Simulation summary

At the r2SCAN+rVV10 level, wz-GaN with a cation-site Y concentration of 33.3% (stress-free, Ga32Y16N48 SQS supercell, one configuration) shows a volume per cation of 26.48 Å^3, a c/a ratio of 1.559 and an internal parameter u averaged over the cell of 0.3899. According to r2SCAN+rVV10, ZrO2:Er (Pca2₁, 6.25% cation-site substitution, 1.56% of O sites vacant for charge balance) (stress-free, Zr30Er2O63 SQS supercell, one configuration) has a volume per cation of 34.22 Å^3 and a mean displacement of the anions along the polar axis from the cubic fluorite positions of 0.270 Å. According to r2SCAN+rVV10, wz-Al0.75Sc0.25N with a cation-site Y concentration of 2.08% (stress-free, Al35Sc12YN48 SQS supercell, one configuration) has a volume per cation of 22.70 Å^3, a c/a ratio of 1.552 and an internal parameter u averaged over the cell of 0.3911. According to r2SCAN+rVV10, layered hexagonal (held flat) AlN with Sc on 50% of the cation sites (clamped to the wurtzite phase's (0001) plane at -3% biaxial strain, one quasi-random Al24Sc24N48 cell) has a volume per cation of 21.33 Å^3, a c/a ratio of 1.392 and a mean in-plane stress (tensile positive) of -32.5 GPa. According to r2SCAN+rVV10, polar orthorhombic (space group No. 29) Hf0.5Zr0.5O2 with Y on 6.25% of cation sites, compensating V_O on 1.56% and uncompensated V_O on 1.56% of O sites (fully relaxed at zero stress, one Hf15Zr15Y2O62 special quasirandom structure, uniform switching path that exchanges the polar and spacer layers) (remark: an electronic state is unsure) has a cell volume per cation at the saddle point of 33.83 Å^3 and a calculated energy gap (at the transition state) of 1.5 eV. According to r2SCAN+rVV10, oxygen-deficient antipolar Pbca Hf0.5Zr0.5O2 with cation fractions of 6.25% La and 6.25% Y compensated by vacancies at 3.12% of the oxygen positions (stress-free, Hf14Zr14La2Y2O62 SQS supercell, one configuration) has a volume per cation of 34.37 Å^3. According to r2SCAN+rVV10, wurtzite ZnO with Sr on 4.17% of the cation sites (stress-free, one quasi-random Zn46Sr2O48 cell, lowest unconstrained path found for polarization reversal in 48 formula units) has a cell volume per cation at the saddle point of 24.42 Å^3, an axial ratio c/a at the transition state of 1.599 and a calculated energy gap (at the transition state) of 1.3 eV. At the r2SCAN+rVV10 level, wz-AlN with a cation-site In concentration of 33.3% (Al32In16N48 SQS (one configuration), (0001) film strained biaxially by +2%, homogeneous +P to -P or reverse switching through the layered hexagonal structure) shows a cell volume per cation at the saddle point of 22.39 Å^3, an axial ratio c/a at the transition state of 1.430 and a calculated energy gap (at the transition state) of 2.1 eV. At the r2SCAN+rVV10 level, t-ZrO2:Zn (P42/nmc) with 3.12% Zn on the cation sublattice and 1.56% charge-compensating V_O on the O sublattice (epitaxially strained to the (111) plane of the polar phase at +2% biaxial strain, in its own lowest-energy orientation, single Zr31ZnO63 SQS) (remark: the tetragonal cell is distorted, and is tetragonal only on average) shows a volume per cation of 34.19 Å^3 and a mean in-plane stress (tensile positive) of 2.5 GPa. At the r2SCAN+rVV10 level, ZrO2:Al (Pca2₁, 6.25% cation-site substitution, 1.56% of O sites vacant for charge balance) ((111) film, in-plane biaxial strain 0%, a single quasi-random Zr30Al2O63 configuration, best (lowest) unconstrained path found for reversing P in 32 f.u.) shows a cell volume per cation at the saddle point of 33.83 Å^3 and a calculated energy gap (at the transition state) of 4.0 eV. According to r2SCAN+rVV10, ZrO2 in the antipolar Pbca structure with a cation-site Si doping level of 6.25% (epitaxially strained to the (111) plane of the polar phase at +2% biaxial strain, in its own lowest-energy orientation, single Zr30Si2O64 SQS) has a volume per cation of 34.22 Å^3 and a mean in-plane stress (tensile positive) of 7.8 GPa. At the r2SCAN+rVV10 level, polar orthorhombic (space group No. 29) ZrO2 with Sc on 6.25% of cation sites, compensating V_O on 1.56% and uncompensated V_O on 1.56% of O sites (stress-free, Zr30Sc2O62 SQS supercell, one configuration) shows a volume per cation of 33.80 Å^3 and a mean displacement of the anions along the polar axis from the cubic fluorite positions of 0.273 Å. At the r2SCAN+rVV10 level, wz-BeO with a cation-site Zn concentration of 16.7% (stress-free, Be40Zn8O48 SQS supercell, one configuration) shows a volume per cation of 15.09 Å^3, a c/a ratio of 1.621 and an internal parameter u averaged over the cell of 0.3782. According to r2SCAN+rVV10, scandium-doped bulk AlN in the graphite-like hexagonal phase (sheets held planar, 25% total doping on a cation basis, alternating doped and undoped sheets) (fully relaxed Al36Sc12N48 supercell) has a volume per cation of 21.27 Å^3 and a c/a ratio of 1.250. According to r2SCAN+rVV10, gallium-doped Al0.75Sc0.25N, hexagonal BN-like polymorph with planarity enforced, 33.3% cation-site doping (stress-free, Al20Ga16Sc12N48 SQS supercell, one configuration) has a volume per cation of 22.01 Å^3 and a c/a ratio of 1.288. At the r2SCAN+rVV10 level, t-ZrO2:Cr (P42/nmc) with 12.5% Cr on the cation sublattice and 3.12% charge-compensating V_O on the O sublattice (stress-free, Zr28Cr4O62 SQS supercell, one configuration) (remark: the tetragonal cell is distorted, and is tetragonal only on average) shows a volume per cation of 33.04 Å^3 and a total spin moment of the supercell, FM-initialized of 12 Bohr magnetons. According to r2SCAN+rVV10, tetragonal (P42/nmc) ZrO2 with Sc on 6.25% of the cation sites and F on 3.12% of the anion sites (stress-free, one quasi-random Zr30Sc2O62F2 cell) has a volume per cation of 33.59 Å^3. At the r2SCAN+rVV10 level, polar orthorhombic (Pca21) ZrO2 with Mg on 6.25% of the cation sites and compensating vacancies on 3.12% of the O sites ((001) film at +2% biaxial strain, one quasi-random Zr30Mg2O62 cell) shows a volume per cation of 34.79 Å^3, a mean displacement of the anions along the polar axis from the cubic fluorite positions of 0.216 Å and a mean in-plane stress (tensile positive) of 7.4 GPa. According to r2SCAN+rVV10, Ta,N-codoped polar orthorhombic HfO2 (Pca2₁) with Ta on 6.25% of cation sites and N on 3.12% of anion sites (fully relaxed at zero stress, one Hf30Ta2O62N2 special quasirandom structure, uniform switching path that exchanges the polar and spacer layers) has a cell volume per cation at the saddle point of 35.02 Å^3 and a calculated energy gap (at the transition state) of 4.3 eV. At the r2SCAN+rVV10 level, polar orthorhombic (Pca21) HfO2 with Gd on 6.25% of the cation sites and Ta on 6.25% of the cation sites (stress-free, one quasi-random Hf28Gd2Ta2O64 cell, uniform polarization reversal with the polar and spacer layers swapping roles) (remark: another path to the same state is lower; 4f levels left out) shows a cell volume per cation at the saddle point of 35.57 Å^3 and a calculated energy gap (at the transition state) of 4.7 eV. According to r2SCAN+rVV10, rock salt AlN with Zn on 6.25% of the cation sites and compensating vacancies on 2.08% of the N sites (stress-free, one quasi-random Al45Zn3N47 cell) has a volume per cation of 16.66 Å^3. According to r2SCAN+rVV10, ZrO2:Ni (Pca2₁, 3.12% cation-site substitution, 1.56% of O sites vacant for charge balance) (zero stress, one Zr31NiO63 SQS supercell, coherent switching path through the t-phase) has a cell volume per cation at the saddle point of 33.89 Å^3 and a calculated energy gap (at the transition state) of 2.3 eV. At the r2SCAN+rVV10 level, antipolar orthorhombic (Pbca) Hf0.5Zr0.5O2 with La on 12.5% of the cation sites, Si on 6.25% of the cation sites and compensating vacancies on 3.12% of the O sites (stress-free, one quasi-random Hf13Zr13La4Si2O62 cell) shows a volume per cation of 34.55 Å^3. According to r2SCAN+rVV10, polar orthorhombic HfO2 (space group Pca2_1) with 12.5% of the cations replaced by La and 6.25% by W (cell relaxed to zero stress, single Hf26La4W2O64 SQS, all units switched together through Pbcm, oxygen penetrating the cation planes) has a cell volume per cation at the saddle point of 34.02 Å^3 and a calculated energy gap (at the transition state) of 2.5 eV. According to r2SCAN+rVV10, Gd,F-codoped polar orthorhombic ZrO2 (Pca2₁) with Gd on 3.12% of cation sites and F on 1.56% of anion sites (zero stress, one Zr31GdO63F SQS supercell, coherent switching path through the t-phase) (remark: 4f levels left out) has a cell volume per cation at the saddle point of 34.22 Å^3 and a calculated energy gap (at the transition state) of 4.7 eV. According to r2SCAN+rVV10, ZrO2:Mg (Pca2₁, 3.12% cation-site substitution, 1.56% of O sites vacant for charge balance) (ε = -1% (biaxial), (001) film, Zr31MgO63 SQS supercell, uniform P reversal, spacer and polar layers trading places) has a cell volume per cation at the saddle point of 33.46 Å^3 and a calculated energy gap (at the transition state) of 4.3 eV. At the r2SCAN+rVV10 level, tetragonal (P42/nmc) HfO2 with Gd on 6.25% of the cation sites, Si on 3.12% of the cation sites and compensating vacancies on 1.56% of the O sites (stress-free, one quasi-random Hf29Gd2SiO63 cell) (remark: the tetragonal cell is distorted, and is tetragonal only on average) shows a volume per cation of 33.46 Å^3. At the r2SCAN+rVV10 level, wz-AlN with a cation-site In concentration of 8.33% ((0001) film, in-plane biaxial strain +2%, a single quasi-random Al44In4N48 configuration, best (lowest) unconstrained path found for reversing P in 48 f.u.) shows a cell volume per cation at the saddle point of 22.30 Å^3, an axial ratio c/a at the transition state of 1.570 and a calculated energy gap (at the transition state) of 3.5 eV. According to r2SCAN+rVV10, Ca/Ti co-doped rocksalt GaN with 25% Ca and 25% Ti on the cation sites (stress-free, Ga24Ca12Ti12N48 SQS supercell, one configuration) has a volume per cation of 22.08 Å^3. At the r2SCAN+rVV10 level, t-Hf0.5Zr0.5O2:La (P42/nmc) with 6.25% La on the cation sublattice and 1.56% charge-compensating V_O on the O sublattice (stress-free, Hf15Zr15La2O63 SQS supercell, one configuration) (remark: the tetragonal cell is distorted, and is tetragonal only on average; the atoms moved further after the cell was relaxed, which leaves some stress) shows a volume per cation of 34.03 Å^3. According to r2SCAN+rVV10, ZrO2:Er (Pca2₁, 6.25% cation-site substitution, 1.56% of O sites vacant for charge balance) ((111)-oriented film at +2% biaxial strain, single Zr30Er2O63 special quasirandom structure) has a volume per cation of 34.96 Å^3, a mean displacement of the anions along the polar axis from the cubic fluorite positions of 0.240 Å and a mean in-plane stress (tensile positive) of 5.8 GPa. At the r2SCAN+rVV10 level, polar orthorhombic (Pca21) ZrO2 with Sr on 6.25% of the cation sites and compensating vacancies on 3.12% of the O sites (stress-free, one quasi-random Zr30Sr2O62 cell, lowest unconstrained path found for polarization reversal in 32 formula units) shows a cell volume per cation at the saddle point of 34.05 Å^3 and a calculated energy gap (at the transition state) of 4.1 eV.